DFT results

- Ti3Mo in Cmcm: LAK (remark: doubtful: it includes the strain energy of another functional's geometry) energy difference ΔE with respect to the Immm phase 35.49 meV atom⁻¹
- NbC in Immm: PET-OMat-S (machine-learned potential) formation energy from the elements -0.52 eV atom⁻¹ [measured: NbC (cubic, Fm-3m): formation enthalpy = -0.7157 eV/atom (298 K)]